{"formula": "bare Ru(0001) versus methylated amorphous SiO2 (a model of SiOCH), with 2.8 Si-CH3 and 1.4 OH per nm²", "case": "initial uptake of RuO4 after the inhibitor butylamine (100 Pa; a full layer wherever it stays), precursor at 10 Pa", "xc": "transition-state theory on rev-vdW-DF2//r2SCAN+rVV10 (no better than guessing on published processes)", "remark": "this method missed its lab check on sticking probabilities; first steps on ideal surfaces, not a film's selectivity; one patch of a glass that a learned potential made; the slab may have a lower form; this approach missed its lab check on selectivity; uptake on Ru(0001) may be too high; uptake on SiOCH may be too low", "log10 of the uptake rate on Ru(0001) over that on SiOCH (150 °C)": 13.8, "log10 of the uptake rate on Ru(0001) over that on SiOCH (250 °C)": 11.9, "log10 of the uptake rate on Ru(0001) over that on SiOCH (350 °C)": 10.6}